Calculated properties

SrB₄O₇(010) in Pmn2₁; r2SCAN meta-GGA; surface formation energy: 0.91 J m-2
ZrTeSe in P3m1; r²SCAN+rVV10; shear modulus of elasticity: 21 GPa; E-modulus: 51 GPa